Relaxed structures from a DFT study of interstitial Ta in Zn4SeS3 (P-43m)

They can include metastable forms and reference structures, such as a clean host or a free molecule. Learned potentials proposed many of the starting structures, and made any amorphous part.

A periodic cell (S18Se6TaZn24, charge +3, atomic moments summing to 1.4 μB), relaxed in r2SCAN:
49
Lattice="-5.4591 -5.4591 5.4591 -5.4591 5.4591 5.4591 -5.4591 0 -10.9182" pbc="T T T"
Zn -6.882 1.367 -6.866
S -8.203 -2.754 -5.469
Se -5.464 0.014 -5.484
S -8.203 2.798 -5.477
Zn -9.517 1.363 -4.082
Zn -6.82 -1.374 -4.039
Zn -9.726 -3.805 -3.917
S -10.824 2.856 -2.867
S -5.455 -2.696 -2.739
S -8.198 0.008 -2.749
S -2.705 -0.012 -2.708
S -11.035 -2.602 -2.626
S -13.7 0.037 -2.616
S -5.363 2.618 -2.634
Zn -12.146 1.669 -1.574
Zn -6.801 -3.981 -1.38
Zn -9.47 -1.384 -1.394
Zn -4.056 -1.385 -1.398
Zn -6.883 1.359 -1.356
Zn -9.504 4.108 -1.411
S -8.217 2.754 -0.053
S -8.216 -2.737 -0.018
Ta -13.661 0.015 -0.022
Se -10.969 0.045 -0.01
Se -5.476 -0.036 -0.012
Zn -4.072 1.352 1.341
Zn -9.469 -4.114 1.388
Zn -6.903 -1.381 1.372
Zn -1.472 -1.383 1.367
Zn -9.503 1.497 1.424
Zn -6.91 4.093 1.351
Zn -12.108 -1.614 1.545
S -13.624 0.053 2.592
S -5.592 2.614 2.609
S -5.494 -2.689 2.711
S -8.257 -0.008 2.679
S -2.745 0.005 2.725
Zn -4.306 3.828 3.896
Zn -6.908 -3.966 3.995
Zn -4.123 -1.375 4.017
Zn -6.947 1.343 4.041
Zn -9.497 -1.369 4.091
Se -5.439 -5.414 5.432
S -8.193 -2.721 5.485
Se -10.926 0.007 5.455
Se -5.487 0.015 5.455
S -8.19 2.724 5.452
Zn -6.907 -1.362 6.837
Zn -9.591 1.481 6.832

A periodic cell (S18Se6TaZn24, charge +1, atomic moments summing to 1.4 μB), relaxed in r2SCAN with forces of up to 0.22 eV/Å left:
49
Lattice="-5.4591 -5.4591 5.4591 -5.4591 5.4591 5.4591 -5.4591 0 -10.9182" pbc="T T T"
S -8.194 0.011 -8.147
Zn -6.85 1.392 -6.813
S -8.21 -2.8 -5.489
Se -10.888 0.03 -5.455
Se -5.437 -0.023 -5.458
Se -11.007 -5.299 -5.349
S -7.984 2.704 -5.252
Zn -6.847 -1.428 -4.075
Zn -12.316 -1.309 -4.032
Zn -9.467 1.39 -4.048
Zn -9.668 -3.888 -3.902
S -13.517 0.24 -2.763
S -10.793 2.868 -2.824
S -8.171 -0.035 -2.733
S -2.698 -0.008 -2.717
S -10.984 -2.611 -2.615
S -5.315 2.637 -2.572
Zn -12.112 1.619 -1.542
Zn -6.831 -4.031 -1.42
Zn -9.476 -1.373 -1.358
Zn -4.045 -1.398 -1.419
Zn -6.852 1.339 -1.372
Zn -9.458 4.124 -1.415
Ta -13.837 -0.235 -0.244
S -8.223 2.701 -0.057
S -8.198 -2.758 -0.005
Se -5.454 -0.059 -0.001
Se -10.958 0.005 -0.009
Zn -6.935 4.071 1.32
Zn -9.49 -4.102 1.411
Zn -6.884 -1.413 1.396
Zn -1.441 -1.37 1.393
Zn -4.034 1.342 1.354
Zn -9.529 1.417 1.408
Zn -12.069 -1.537 1.612
S -5.66 2.549 2.545
S -13.616 0.019 2.635
S -5.486 -2.702 2.731
S -8.238 -0.031 2.709
S -10.906 2.736 2.715
Zn -4.367 3.801 3.81
Zn -6.889 -3.988 4.051
Zn -4.088 -1.402 4.055
Zn -6.932 1.327 4.076
Zn -9.477 -1.368 4.15
S -8.179 2.748 5.439
S -8.169 -2.689 5.531
Se -10.93 0.024 5.473
Zn -9.546 1.483 6.848

A periodic cell (S18Se6TaZn24, charge -1), relaxed in r2SCAN with forces of up to 0.37 eV/Å left:
49
Lattice="-5.4591 -5.4591 5.4591 -5.4591 5.4591 5.4591 -5.4591 0 -10.9182" pbc="T T T"
Zn -6.917 1.327 -6.864
S -8.099 -2.848 -5.836
S -8.236 2.683 -5.541
Se -10.895 -5.375 -5.408
Se -10.902 -0.037 -5.427
Se -5.51 -0.024 -5.413
Zn -9.535 1.469 -4.086
Zn -4.059 1.33 -4.007
Zn -9.733 -3.855 -3.853
Zn -7.044 -1.168 -3.853
S -10.917 2.778 -2.798
S -2.685 -0.003 -2.693
S -5.4 2.677 -2.696
S -11.19 -2.593 -2.597
S -8.345 0.261 -2.566
Zn -8.716 -2.182 -2.215
Zn -12.232 1.277 -1.658
Zn -3.996 -1.388 -1.352
Zn -14.987 -1.34 -1.381
Zn -6.828 1.469 -1.369
Zn -9.57 4.009 -1.336
Zn -7.084 -3.83 -1.157
Se -5.479 -0.031 -0.002
S -8.1 2.785 0.017
Se -11.001 0.084 0.092
S -8.374 -2.562 0.261
Zn -12.239 -1.64 1.308
Zn -9.258 1.288 1.327
Zn -1.394 -1.344 1.391
Zn -4.09 1.408 1.381
Zn -6.813 4.106 1.425
Zn -6.824 -1.423 1.47
Ta -12.604 1.709 1.72
S -13.594 -0.38 2.637
S -5.443 -2.754 2.735
S -2.779 -0.007 2.69
S -10.511 2.641 2.657
S -5.447 2.749 2.745
S -8.078 -0.024 2.808
Zn -4.075 -1.4 4.042
Zn -9.57 -1.327 4.03
Zn -6.853 -4.046 4.073
Zn -6.807 1.416 4.103
S -8.264 -2.733 5.396
Se -10.986 0.084 5.42
S -8.139 2.734 5.492
Zn -6.962 -1.434 6.794
Zn -9.543 1.418 6.817
S -8.264 -0.035 8.082

A periodic cell (S18Se6TaZn24, charge -3), relaxed in r2SCAN with forces of up to 0.31 eV/Å left:
49
Lattice="-5.4591 -5.4591 5.4591 -5.4591 5.4591 5.4591 -5.4591 0 -10.9182" pbc="T T T"
Zn -6.943 1.427 -7.013
S -8.231 -2.922 -5.802
Se -5.352 0.243 -5.624
S -8.303 2.591 -5.587
Se -10.913 -5.406 -5.361
Se -10.942 -0.036 -5.414
Zn -6.653 -1.245 -4.176
Zn -9.578 1.44 -4.044
Zn -12.271 4.06 -3.999
Zn -9.572 -3.823 -3.876
S -8.181 0.201 -2.761
S -11.138 -2.583 -2.723
S -10.915 2.73 -2.698
S -2.756 -0.048 -2.626
S -5.429 2.642 -2.637
Zn -8.452 -2.125 -2.307
Zn -12.235 1.186 -1.496
Zn -9.454 4.167 -1.504
Zn -6.903 1.41 -1.338
Zn -4.055 -1.448 -1.25
Zn -6.975 -3.819 -1.112
S -8.116 2.884 -0.042
Se -10.903 -0.033 0.074
Se -5.522 -0.036 0.055
S -8.259 -2.557 0.304
Zn -10.19 2.465 0.746
Zn -12.159 -1.761 1.162
Zn -4.137 1.391 1.412
Zn -9.46 -4.043 1.504
Zn -6.864 4.048 1.524
Zn -6.849 -1.385 1.619
Ta -12.403 1.726 1.75
S -13.579 -0.412 2.364
S -2.798 -0.046 2.696
S -5.464 -2.8 2.791
S -8.153 -0.026 2.817
S -5.498 2.694 2.812
S -10.332 2.218 3.178
Zn -9.57 -1.311 4.034
Zn -6.884 -4.089 4.133
Zn -4.109 -1.412 4.08
Zn -6.933 1.343 4.122
Zn -4.112 4.091 4.114
S -8.305 -2.767 5.432
Se -11.008 -0.03 5.552
S -8.118 2.712 5.609
Zn -6.999 -1.436 6.783
Zn -9.567 1.38 6.859
S -8.285 -0.072 8.131

A periodic cell (S18Se6TaZn24, charge +5), relaxed in r2SCAN with forces of up to 0.21 eV/Å left:
49
Lattice="-5.4591 -5.4591 5.4591 -5.4591 5.4591 5.4591 -5.4591 0 -10.9182" pbc="T T T"
Zn -6.947 1.406 -6.883
Se -5.429 0.09 -5.506
S -8.242 2.722 -5.489
S -8.153 -2.751 -5.385
Se -10.923 -0.022 -5.421
Zn -9.93 -4.036 -4.057
Zn -9.545 1.405 -4.111
Zn -6.877 -1.016 -4.041
S -5.545 -2.747 -2.753
S -10.909 2.754 -2.767
S -11.022 -2.65 -2.687
S -2.7 0.019 -2.743
S -8.25 0.093 -2.663
S -5.438 2.718 -2.679
Zn -12.336 1.36 -1.734
Zn -9.337 -1.6 -1.608
Zn -6.815 1.413 -1.36
Zn -3.736 -1.103 -1.091
Zn -9.774 3.772 -1.114
Zn -6.883 -4.043 -0.995
Se -10.899 -0.008 -0.004
Se -5.486 -0.003 0.017
S -8.121 2.77 0.027
S -8.268 -2.659 0.084
Zn -12.312 -1.73 1.389
Zn -6.836 -1.378 1.437
Zn -1.437 -1.382 1.393
Ta -12.304 1.376 1.386
Zn -9.166 1.378 1.443
Zn -4.087 1.451 1.376
Zn -9.522 -4.07 1.484
Zn -6.787 4.083 1.492
S -5.475 -2.756 2.703
S -2.727 0.032 2.682
S -13.633 0.073 2.708
S -8.138 -0.027 2.81
S -5.455 2.709 2.751
Zn -4.359 -1.1 3.732
Zn -4.1 4.053 4.032
Zn -6.876 -4.007 4.057
Zn -9.494 -1.407 4.08
Zn -6.81 1.422 4.102
S -8.212 -2.743 5.442
Se -5.513 5.424 5.407
Se -10.877 -0.041 5.489
S -8.163 2.7 5.486
Zn -6.952 -1.387 6.787
Zn -9.532 1.426 6.846
S -8.257 -0.032 8.152

A periodic cell (S18Se6TaZn24, charge -2, atomic moments summing to 0.7 μB), relaxed in r2SCAN with forces of up to 0.25 eV/Å left:
49
Lattice="-5.4591 -5.4591 5.4591 -5.4591 5.4591 5.4591 -5.4591 0 -10.9182" pbc="T T T"
Zn -6.898 1.454 -6.995
S -8.303 -2.952 -5.713
Se -5.386 0.23 -5.58
S -8.29 2.614 -5.582
Se -10.932 -0.021 -5.423
Zn -6.704 -1.169 -4.054
Zn -9.613 -4.028 -4.036
Zn -9.577 1.446 -4.041
Zn -12.305 4.039 -3.981
S -10.987 -2.669 -2.771
S -2.778 -0.035 -2.663
S -8.216 0.198 -2.726
S -10.93 2.731 -2.674
S -5.442 2.682 -2.646
Zn -8.537 -2.18 -2.275
Zn -9.495 4.202 -1.489
Zn -12.254 1.199 -1.445
Zn -6.878 1.402 -1.353
Zn -3.998 -1.421 -1.231
Zn -6.961 -3.87 -1.063
S -8.083 2.918 -0.088
Se -5.51 -0.04 0.046
Se -0.056 -0.041 0.015
Se -10.909 -0.054 0.081
S -8.262 -2.558 0.258
Zn -10.162 2.512 0.64
Zn -12.213 -1.713 1.197
Zn -4.118 1.387 1.393
Zn -9.491 -4.013 1.482
Zn -6.867 4.044 1.53
Zn -6.862 -1.364 1.605
Ta -12.285 1.777 1.737
S -13.619 -0.296 2.406
S -2.773 -0.019 2.711
S -5.458 -2.78 2.792
S -8.189 -0.004 2.795
S -5.497 2.67 2.785
S -10.428 2.262 3.224
Zn -6.899 -4.082 4.095
Zn -4.094 -1.38 4.069
Zn -9.539 -1.321 4.057
Zn -6.931 1.331 4.104
Zn -4.106 4.056 4.058
S -8.259 -2.76 5.45
Se -10.992 -0.046 5.571
S -8.128 2.683 5.61
Zn -6.914 -1.45 6.805
Zn -9.553 1.359 6.894
S -8.228 -0.091 8.144

A periodic cell (S18Se6TaZn24, atomic moments summing to 0.7 μB), relaxed in r2SCAN with forces of up to 0.24 eV/Å left:
49
Lattice="-5.4591 -5.4591 5.4591 -5.4591 5.4591 5.4591 -5.4591 0 -10.9182" pbc="T T T"
Zn -6.846 1.352 -6.883
S -8.249 -2.957 -5.705
S -8.206 2.684 -5.564
Se -10.887 -0.006 -5.435
Se -5.534 -0.02 -5.383
Zn -9.747 -4.101 -4.092
Zn -9.547 1.5 -4.088
Zn -4.121 1.37 -3.972
Zn -7.076 -1.11 -3.82
S -10.975 -2.726 -2.723
S -2.704 0.032 -2.713
S -10.95 2.774 -2.745
S -8.377 0.288 -2.548
Zn -8.699 -2.157 -2.162
Zn -12.284 1.273 -1.608
Zn -6.831 1.473 -1.358
Zn -3.929 -1.324 -1.296
Zn -9.601 4.015 -1.3
Zn -7.086 -3.808 -1.092
Se -5.477 -0.025 0
S -8.115 2.804 0.007
Se -10.982 0.075 0.085
S -8.397 -2.549 0.287
Zn -12.311 -1.573 1.318
Zn -9.245 1.286 1.317
Zn -1.427 -1.385 1.415
Zn -4.079 1.404 1.374
Zn -6.83 4.116 1.429
Zn -6.804 -1.423 1.482
Ta -12.438 1.754 1.775
S -13.756 -0.241 2.554
S -5.407 -2.75 2.748
S -2.747 0.009 2.704
S -10.441 2.689 2.696
S -5.463 2.728 2.709
S -10.924 -2.709 2.775
S -8.084 -0.027 2.804
Zn -6.871 -4.016 4.045
Zn -4.066 -1.355 4.044
Zn -9.556 -1.324 4.057
Zn -6.812 1.42 4.09
S -8.235 -2.724 5.417
Se -11 0.086 5.422
Se -5.533 5.399 5.38
S -8.147 2.71 5.501
Zn -6.86 -1.454 6.789
Zn -9.531 1.385 6.829
S -8.213 -0.081 8.069
Zn -9.512 -1.404 9.468

A periodic cell (S18Se6TaZn24, charge +2, atomic moments summing to 2.1 μB), relaxed in r2SCAN with forces of up to 0.12 eV/Å left:
49
Lattice="-5.4591 -5.4591 5.4591 -5.4591 5.4591 5.4591 -5.4591 0 -10.9182" pbc="T T T"
Zn -6.9 1.385 -6.847
S -8.205 -2.759 -5.479
Se -5.473 0.014 -5.479
S -8.205 2.803 -5.466
Zn -6.834 -1.396 -4.059
Zn -9.507 1.38 -4.082
Zn -9.733 -3.875 -3.912
S -8.187 0.004 -2.757
S -10.835 2.843 -2.847
S -5.453 -2.698 -2.739
S -2.723 -0.006 -2.731
S -11.027 -2.621 -2.636
S -5.37 2.633 -2.643
Zn -12.141 1.592 -1.584
Zn -6.816 -4.004 -1.406
Zn -9.479 -1.378 -1.404
Zn -4.057 -1.384 -1.404
Zn -6.885 1.366 -1.366
Zn -9.503 4.112 -1.407
S -8.204 -2.731 -0.026
Ta -13.662 0.016 -0.017
Se -10.906 0.046 -0.007
Se -5.475 -0.029 -0.013
S -8.217 2.745 -0.044
Zn -4.067 1.362 1.344
Zn -6.91 4.085 1.35
Zn -9.48 -4.094 1.371
Zn -6.901 -1.379 1.375
Zn -1.468 -1.382 1.375
Zn -9.504 1.472 1.43
Zn -12.101 -1.541 1.555
S -5.574 2.633 2.62
S -5.502 -2.692 2.709
S -13.627 0.041 2.661
S -8.232 -0.003 2.704
S -2.751 0.009 2.729
Zn -4.304 3.908 3.889
Zn -6.912 -3.985 3.998
Zn -4.115 -1.387 4.021
Zn -9.497 -1.371 4.092
Zn -6.923 1.36 4.057
Se -5.507 -5.418 5.433
S -8.191 -2.714 5.482
Se -10.933 0.007 5.451
Se -5.471 0.014 5.455
S -8.201 2.727 5.451
Zn -6.902 -1.347 6.847
Zn -9.59 1.462 6.838
S -8.244 0.04 8.229

A periodic cell (S18Se6TaZn24, charge +4, atomic moments summing to 0.7 μB), relaxed in r2SCAN:
49
Lattice="-5.4591 -5.4591 5.4591 -5.4591 5.4591 5.4591 -5.4591 0 -10.9182" pbc="T T T"
Zn -6.887 1.375 -6.865
S -8.202 -2.797 -5.467
Se -5.49 0.022 -5.476
S -8.204 2.877 -5.474
Zn -9.516 1.373 -4.071
Zn -6.812 -1.361 -4.008
Zn -9.698 -3.804 -3.853
S -10.822 2.872 -2.872
S -5.459 -2.702 -2.733
S -8.209 0.014 -2.742
S -2.696 -0.013 -2.711
S -11.042 -2.592 -2.619
S -13.704 0.039 -2.634
S -5.349 2.6 -2.61
Zn -12.181 1.673 -1.646
Zn -6.803 -3.969 -1.367
Zn -9.461 -1.391 -1.402
Zn -4.051 -1.382 -1.404
Zn -9.528 4.099 -1.377
Zn -6.882 1.349 -1.342
S -8.24 2.729 -0.051
S -8.229 -2.734 -0.011
Se -16.282 0.039 -0.032
Ta -13.655 0.017 -0.023
Se -11.044 0.041 0.006
Se -5.475 -0.05 -0.014
Zn -4.069 1.345 1.322
Zn -6.926 4.08 1.339
Zn -9.47 -4.123 1.39
Zn -6.903 -1.381 1.373
Zn -1.489 -1.382 1.378
Zn -9.482 1.494 1.469
Zn -12.117 -1.609 1.639
S -13.629 0.036 2.599
S -5.597 2.6 2.587
S -5.487 -2.697 2.702
S -8.248 -0.018 2.69
S -2.739 0.015 2.724
Zn -4.291 3.85 3.797
Zn -6.912 -3.959 3.975
Zn -4.13 -1.368 3.989
Zn -6.941 1.342 4.041
Zn -9.481 -1.377 4.102
Se -10.941 -0.007 5.442
Se -5.458 0.025 5.449
S -8.179 2.732 5.443
S -8.172 -2.732 5.488
Zn -6.884 -1.359 6.81
Zn -9.616 1.491 6.781

A periodic cell (S18Se6TaZn24, charge +4, atomic moments summing to 0.7 μB), relaxed in r2SCAN:
49
Lattice="-5.4591 -5.4591 5.4591 -5.4591 5.4591 5.4591 -5.4591 0 -10.9182" pbc="T T T"
S -8.282 -0.03 -8.035
Zn -6.497 1.776 -6.867
Ta -8.178 -0.007 -5.673
S -8.191 -2.597 -5.494
Se -5.509 -0.028 -5.469
S -8.215 2.63 -5.466
Zn -9.521 -4.106 -4.087
Zn -6.655 -1.599 -3.856
Zn -9.707 1.551 -3.879
S -10.796 -2.586 -2.889
S -8.137 0.028 -2.912
S -2.802 -0.058 -2.791
S -11.02 2.823 -2.649
Zn -4.044 -1.423 -1.391
Zn -9.475 -1.336 -1.424
Zn -12.333 1.364 -1.41
Zn -6.784 1.452 -1.392
Zn -9.437 4.031 -1.439
S -8.23 -2.748 -0.086
Se -10.929 -0.006 -0.039
Se -5.477 -0.047 -0.028
Se -0.016 0.005 -0.016
S -8.213 2.686 -0.041
Zn -6.938 -1.405 1.326
Zn -4.218 1.504 1.289
Zn -9.482 -3.997 1.422
Zn -12.25 -1.38 1.435
Zn -9.464 1.317 1.373
Zn -6.906 4.044 1.352
S -5.631 -2.913 2.568
S -10.903 -2.734 2.703
S -13.659 -0.009 2.681
S -8.166 -0.045 2.736
S -5.506 2.738 2.712
S -10.828 2.571 2.811
Zn -4.437 -1.692 3.904
Zn -6.972 -4.162 4.028
Zn -9.508 -1.418 4.047
Zn -6.921 1.45 3.982
Zn -4.142 4.068 3.989
Zn -12.335 1.314 4.094
Se -10.932 -0.081 5.432
Se -5.428 0.017 5.428
S -8.185 -2.766 5.452
S -8.199 2.696 5.475
Zn -6.957 -1.399 6.839
Zn -9.531 1.303 6.784
Zn -6.839 4.008 6.758
S -8.206 -0.008 8.201

A periodic cell (S18Se6TaZn24, charge +4, atomic moments summing to 0.7 μB), relaxed in r2SCAN with forces of up to 0.11 eV/Å left:
49
Lattice="-5.4591 -5.4591 5.4591 -5.4591 5.4591 5.4591 -5.4591 0 -10.9182" pbc="T T T"
S -8.006 -0.009 -8.211
Ta -5.637 0.003 -8.159
Zn -6.889 1.742 -6.466
S -8.118 -2.617 -5.555
Se -5.445 -0.006 -5.473
Se -10.926 0.008 -5.436
S -8.339 2.88 -5.301
Zn -9.377 -3.87 -4.254
Zn -6.907 -1.402 -3.98
Zn -9.539 1.359 -4.023
S -10.933 -2.82 -2.722
S -5.527 -2.754 -2.745
S -8.223 0.002 -2.696
S -2.761 -0.005 -2.713
S -5.519 2.719 -2.713
S -10.947 2.863 -2.706
Zn -4.132 -1.399 -1.45
Zn -6.809 1.331 -1.364
Zn -12.348 1.369 -1.402
Zn -6.872 -4.003 -1.319
Zn -9.498 -1.372 -1.307
Zn -9.312 3.86 -1.17
S -8.212 -2.718 0.027
Se -10.976 0.006 0.002
Se -5.428 -0.049 0.051
Se -0.067 0.029 0.051
S -8.111 2.584 0.14
Zn -4.155 1.519 1.311
Zn -6.877 -1.402 1.418
Zn -9.476 -3.974 1.475
Zn -12.315 -1.344 1.478
Zn -9.573 1.326 1.474
Zn -6.856 4.057 1.475
S -5.469 -2.748 2.73
S -8.223 -0.065 2.733
S -13.85 0.031 2.774
S -5.455 2.713 2.79
Zn -6.961 -3.983 4.017
Zn -6.883 1.312 3.995
Zn -9.576 -1.394 4.059
Zn -4.178 -1.438 4.085
S -8.351 2.557 5.325
Se -11.008 -0.05 5.446
S -8.216 -2.703 5.458
Zn -7.022 3.773 6.532
Zn -6.929 -1.38 6.817
Zn -9.626 1.313 6.862
S -8.202 0.006 8.188
Zn -9.533 -1.376 9.475

A periodic cell (S18Se6TaZn24, charge +4, atomic moments summing to 0.7 μB), relaxed in r2SCAN with forces of up to 0.17 eV/Å left:
49
Lattice="-5.4591 -5.4591 5.4591 -5.4591 5.4591 5.4591 -5.4591 0 -10.9182" pbc="T T T"
S -8.154 -0.025 -8.138
Zn -6.765 1.339 -6.894
Se -10.901 -0.072 -5.472
S -8.05 2.77 -5.545
S -8.208 -2.73 -5.444
Se -5.395 -0.021 -5.436
Se -10.843 5.415 -5.444
Zn -9.401 1.37 -4.436
Zn -6.672 -1.604 -4.196
Zn -9.495 -4.101 -4.05
Zn -12.276 -1.433 -4.031
S -7.961 0.128 -2.878
S -10.868 -2.771 -2.739
S -2.688 -0.02 -2.664
S -10.765 2.546 -2.685
S -5.437 -2.733 -2.65
Zn -14.939 -1.408 -1.415
Zn -4 -1.424 -1.356
Ta -9.441 1.129 -1.395
Zn -12.562 1.345 -1.376
Zn -6.403 1.369 -1.429
Zn -9.447 4.186 -1.384
Zn -9.557 -1.689 -1.274
S -8.162 2.536 -0.059
S -8.096 -2.777 0.034
Se -5.357 -0.06 0.085
Se -10.997 0.032 0.153
Zn -1.662 -1.164 1.135
Zn -9.396 -4.12 1.402
Zn -6.794 -1.446 1.443
Zn -3.973 1.408 1.431
Zn -12.403 -1.623 1.596
Zn -9.486 1.346 1.724
Zn -6.525 4.297 1.734
S -5.418 -2.786 2.731
S -10.725 -2.689 2.701
S -13.582 -0.021 2.722
S -8.088 -0.053 2.78
S -5.38 2.668 2.777
Zn -4.068 -1.433 4.016
Zn -6.79 -4.056 4.105
Zn -12.272 1.341 4.102
Zn -6.793 1.383 4.082
Zn -9.37 -1.421 4.151
Se -10.87 -0.057 5.447
S -8.159 2.662 5.448
S -8.103 -2.769 5.509
Zn -9.506 1.386 6.847
S -8.179 -0.043 8.151

A periodic cell (S36Se12TaZn48, charge +3, atomic moments summing to 1.4 μB), relaxed in r2SCAN:
97
Lattice="5.4591 10.9182 5.4591 5.4591 5.4591 -10.9182 -5.4591 10.9182 -5.4591" pbc="T T T"
Zn 1.18 18.012 -14.826
Zn 4.047 12.243 -12.27
Zn 1.383 14.93 -12.328
Zn 3.987 23.174 -12.304
Se 0.049 16.412 -10.967
Se 5.48 10.884 -10.887
S 2.76 13.661 -10.949
S 2.734 19.107 -10.924
Zn 1.438 12.298 -9.592
Zn -1.393 15.027 -9.605
Zn 3.988 9.563 -9.529
Zn 6.86 12.329 -9.508
Zn 4.067 14.99 -9.511
Zn 1.416 17.788 -9.501
Zn 6.847 17.78 -9.515
Zn 4.068 20.446 -9.515
Zn 6.807 23.202 -9.473
S 0.125 13.764 -8.31
S 2.697 10.948 -8.169
S 8.162 10.881 -8.207
S 5.455 13.647 -8.197
S 2.764 16.41 -8.192
S 8.184 16.38 -8.176
S 5.459 19.115 -8.194
S 2.728 21.832 -8.195
S 8.18 21.835 -8.184
S 5.441 24.553 -8.179
S 5.34 8.298 -8.075
S -2.725 10.922 -8.048
Zn -1.185 12.566 -7.025
Zn 1.431 9.464 -6.905
Zn 4.082 12.325 -6.852
Zn 6.838 14.973 -6.865
Zn 9.465 17.839 -6.906
Zn 1.397 20.439 -6.873
Zn 6.834 20.43 -6.861
Zn 3.996 6.836 -6.82
Zn 6.872 9.566 -6.787
Zn 1.481 15.037 -6.849
Zn 4.078 17.804 -6.85
Zn 4.027 23.209 -6.848
S 2.728 2.731 -5.452
Se -5.435 10.917 -5.46
Ta -2.734 10.916 -5.465
Se -0.043 10.919 -5.455
S -2.73 13.58 -5.471
S 2.727 13.641 -5.466
S 8.184 13.65 -5.47
Se -0.023 16.341 -5.489
Se 5.444 16.367 -5.464
S 8.175 19.104 -5.451
S -2.725 8.24 -5.449
S 2.71 8.203 -5.432
Se 5.455 10.945 -5.43
S 2.714 19.114 -5.449
Se 5.429 21.827 -5.44
Zn 1.445 6.789 -4.079
Zn 4.059 14.969 -4.062
Zn 1.416 17.714 -4.12
Zn 6.853 17.736 -4.079
Zn 4.077 20.378 -4.066
Zn 4.076 9.528 -4.046
Zn 6.864 12.329 -4.038
Zn 1.443 12.376 -4.011
Zn 9.47 14.913 -4.016
Zn -1.363 14.986 -4.021
Zn -1.186 9.268 -3.901
S -2.723 10.92 -2.871
S -0.116 18.989 -2.841
S 2.764 5.425 -2.73
S 5.461 8.189 -2.732
S 2.732 10.927 -2.731
S 0.014 13.659 -2.722
S 5.453 13.652 -2.727
S 2.725 16.379 -2.73
S 8.189 16.366 -2.734
S 5.468 19.094 -2.736
S 0.12 8.071 -2.613
Zn 1.365 4.085 -1.45
Zn 4.092 17.744 -1.45
Zn 1.188 20.174 -1.539
Zn 4.073 6.869 -1.413
Zn 4.08 12.32 -1.39
Zn -1.357 12.375 -1.376
Zn 1.428 14.981 -1.377
Zn 6.839 14.967 -1.406
Zn 1.462 9.553 -1.349
S 2.737 8.17 0
Se -0.012 10.917 -0.017
Se 5.484 10.914 0.021
S 2.728 13.631 0.002
Se 0.005 16.385 -0.013
Se 5.443 16.376 0.005
Zn 4.009 9.555 1.359
Zn 6.828 12.371 1.391
Zn 4.028 14.975 1.385
S 5.446 13.658 2.727

A periodic cell (S36Se12TaZn48, charge +1, atomic moments summing to 1.4 μB), relaxed in r2SCAN:
97
Lattice="5.4591 10.9182 5.4591 5.4591 5.4591 -10.9182 -5.4591 10.9182 -5.4591" pbc="T T T"
Zn 1.234 17.938 -14.817
S 2.737 10.917 -13.62
Zn 4.067 12.281 -12.281
Zn 1.383 14.965 -12.331
Zn 4.034 17.787 -12.334
Zn 3.954 23.141 -12.275
S 2.692 8.209 -10.885
Se 0.004 10.942 -10.904
Se 5.469 10.887 -10.89
S 2.764 13.678 -10.937
Se 0.027 16.413 -10.935
Se 5.446 16.409 -10.918
S 2.734 19.117 -10.906
Se 5.468 21.863 -10.895
Se 5.369 5.58 -10.785
Zn 1.45 12.331 -9.557
Zn -1.388 15.017 -9.56
Zn 4.005 9.553 -9.506
Zn 6.836 12.325 -9.497
Zn 4.072 15.005 -9.504
Zn 1.404 17.796 -9.495
Zn 6.833 17.808 -9.493
Zn 4.064 20.46 -9.499
Zn 6.863 23.243 -9.464
S 0.165 13.802 -8.275
S 2.698 5.474 -8.163
S -0.032 8.206 -8.165
S 8.131 10.86 -8.197
S 2.711 10.951 -8.159
S -2.557 11.146 -8.199
S 5.456 13.665 -8.17
S 2.775 16.438 -8.177
S 8.17 16.402 -8.169
S 5.456 19.141 -8.161
S 2.72 21.846 -8.169
S 5.437 24.564 -8.174
S 5.365 8.292 -8.068
Zn -1.164 12.545 -7.006
Zn 1.389 9.507 -6.869
Zn 4.003 6.853 -6.816
Zn 6.836 9.551 -6.775
Zn 4.06 12.339 -6.832
Zn 1.496 15.047 -6.838
Zn 6.851 14.997 -6.835
Zn 4.065 17.828 -6.819
Zn 9.477 17.831 -6.849
Zn 1.398 20.453 -6.828
Zn 6.855 20.461 -6.837
Zn 4.043 23.239 -6.833
Ta -2.934 10.677 -5.72
S 2.73 2.758 -5.454
Se -0.044 10.918 -5.47
S -2.755 13.551 -5.497
Se -0.022 16.327 -5.471
Se 0.001 5.467 -5.421
S 2.707 8.215 -5.424
Se 5.442 10.957 -5.405
S 2.727 13.659 -5.425
S 8.175 13.651 -5.443
Se 5.443 16.392 -5.436
S 2.715 19.135 -5.405
S -2.574 8.181 -5.249
Zn -1.423 14.944 -4.059
Zn 1.405 17.712 -4.098
Zn 1.442 6.828 -4.035
Zn 4.057 9.533 -4.025
Zn 1.386 12.345 -4.027
Zn 6.847 12.344 -4.016
Zn 4.054 14.999 -4.022
Zn 9.48 14.965 -4.007
Zn 6.829 17.789 -4.03
Zn 4.064 20.479 -4.033
Zn -1.184 9.392 -3.85
S -0.238 18.898 -2.899
S -2.757 10.899 -2.816
S 2.756 5.435 -2.706
S 5.459 8.202 -2.7
S 2.725 10.947 -2.71
S -0.017 13.659 -2.716
S 5.446 13.671 -2.692
S 2.724 16.406 -2.689
S 0.141 8.124 -2.583
Zn 1.068 20.157 -1.667
Zn 1.384 4.048 -1.415
Zn 4.071 6.861 -1.381
Zn 4.063 12.337 -1.365
Zn 1.395 14.998 -1.379
Zn 6.841 14.994 -1.375
Zn 4.07 17.795 -1.352
Zn 1.457 9.569 -1.327
S 2.719 8.175 0.012
Se 5.466 10.935 0.04
S 2.71 13.658 0.014
Zn 3.987 9.563 1.367
Zn 6.852 12.378 1.416
Zn 4.036 14.985 1.4
S 5.428 13.66 2.739
